With r2SCAN+rVV10, we obtain for PH3 precursor or reactant on an unpassivated α-Al2O3(0001) surface (molecularly adsorbed at 0.73 per nm²) a minimum P-Al distance between adsorbate P and surface Al of 2.47 Å and a largest change in phosphorus-hydrogen bond length on adsorption of -0.012 Å.

With rev-vdW-DF2, we obtain for P2 adsorbed on Al-terminated γ-TiAl(110) a nearest surface Al distance from adsorbate P of 2.41 Å, a nearest surface Ti distance from adsorbate P of 2.62 Å and a phosphorus–phosphorus bond length in the adsorbate of 2.30 Å.